compound	system	method	remark	length of the new Ru-H bond in the product [angstrom]
amorphous TiO2 with 4.1 OH per nm², carrying the product of O-H* + Ru(chd)(CO)3 → O-Ru(CO)3(chd·H)*	reaction Ru(CO)3(chd·H)* + H2 → RuH(CO)3* + chd·H2, supercell area of 1.46 nm²	r2SCAN+rVV10	one patch of a glass that a learned potential made	1.61